Calculated properties

| Crystal | Theory | Remark | Work of separation (WoS) [J/m2] |
|---|---|---|---|
| Pm-3m AuZn(100) on F-43m BAs(100) | r2SCAN+rVV10 | this method failed a lab check: work of separation | 2.47 |